a-InGaZnO4 at a low density of 4.75 g/cm³, In atom (bonded to 4 O; 3.86 Å from the defect) at an O vacancy holding one H (charge +1; as H on metal; the missing O was bonded to 1 Ga and 3 Zn; nearest metals Ga at 1.7 Å, Zn at 2.0 Å, Zn at 2.3 Å, Zn at 2.6 Å and Ga at 3.8 Å)
functional: DFT (r2SCAN)
remark: such values missed their lab check, which had only other elements; a learned potential made the glass
¹¹⁵In nuclear quadrupole coupling constant (C_Q): 159 MHz
EFG tensor asymmetry: 0.78